DFT results

Task: estimate the DFT (PBEsol) result for tetragonal GeSiC<sub>2</sub> (P-4m2, #115).
Answer: formation energy per atom 0.05 eV atom⁻¹

Task: estimate the DFT (PBE) result for orthorhombic Zr<sub>3</sub>HfN<sub>4</sub> (Cmmm, #65).
Answer: formation energy per atom -1.77 eV atom⁻¹

Task: estimate the DFT (PBEsol) result for orthorhombic HfTaSi (Ima2, #46).
Answer: formation energy per atom -0.69 eV atom⁻¹

Q: What does DFT (r2SCAN) give for Ta3Sn (Pm-3n)?
A: The formation energy per atom is -0.08 eV atom⁻¹.

Q: What does DFT (r2SCAN) give for L12 Pt3Zn (Pm-3m)?
A: The formation energy per atom is -0.36 eV atom⁻¹.

Q: What does DFT (r2SCAN) give for VTiC (R3m)?
A: The formation energy per atom is -0.63 eV atom⁻¹.

Q: What does DFT (PBEsol) give for trigonal TaVMoP<sub>3</sub> (P3m1, #156)?
A: The formation energy per atom is -0.89 eV atom⁻¹.

Q: What does DFT (r2SCAN) give for SiC (P63/mmc) (remark: doubtful: it includes the strain energy of another functional's geometry)?
A: The formation energy per atom is 0.50 eV atom⁻¹.
Measurements on SiC (β, cubic, F-43m) find a formation enthalpy of -65.3 kJ/mol (298 K).